formula	symmetry	system	theory	remark	result	experiment
CaHfPb2O6	No. 216	-	HSEsol+SOC	-	calculated smallest direct gap 3.898 eV; median energy of the optical transitions 7.645 eV	-
Nb2TaMo6	No. 12	-	GAM	-	calculated band gap 0.00 eV	-
K2NaAg3C6	No. 12	-	EV93	-	hole mass (harmonic mean over directions) 1.377 m_e	-
NiCu2Sn4	C2/m	-	GGA-PBEsol	-	bulk modulus 94 GPa	-
FeC4N6	No. 136	-	HSE06	-	calculated band gap 3.43 eV	-
C7H8Cl2O4	No. 5	2 GPa	HSE06+D3	-	electron effective mass 4.20 m_e	-
B2 CuTi	-	-	SevenNet-l3i5 (machine-learned potential)	-	bulk modulus 131 GPa	-
Hf2Ni6B	No. 225	-	TPSS	doubtful: it includes the strain energy of another functional's geometry	formation energy -0.44 eV/atom	-
TeAsI	No. 156	-	r2SCAN+D3(BJ)	-	elastic constant C13 10.68 GPa; elastic constant C33 28.78 GPa; elastic constant C44 10.30 GPa; Poisson's ratio (Hill average) 0.241	-
Sb2Se3	R-3c	-	HSE06	-	calculated band gap 0.62 eV	Sb2Se3 (phase not stated): band gap 1.2 eV (direct, approximate value)
GeCO4	No. 82	-	SevenNet-l3i5 (machine-learned potential)	-	volume 11.4 Å³/atom	-
LuAu2	P6/mmm	+1.2% uniaxial strain along [0001]	PET-OMat-S (machine-learned potential)	without LO-TO splitting	highest zone-center phonon 151 cm-1	-
Cd3Mg2Se3Te2	No. 160	4 GPa	GGA-PBEsol	-	density of states within about 0.2 eV of the Fermi level 0.154 states/eV per atom	-
Ba2RuFeSe6	Fm-3m	-	HSE06	-	calculated band gap 0.00 eV	-
Nb3TeI7	P3m1	+1.6% uniaxial strain along [11-20]	r2SCANh	-	calculated band gap 1.17 eV	-
EuMg5	Cmmm	-	LDA+U+SOC	not the ground state; doubtful: it includes the strain energy of another functional's geometry	energy relative to the P6/mmm structure 21.30 meV/atom	-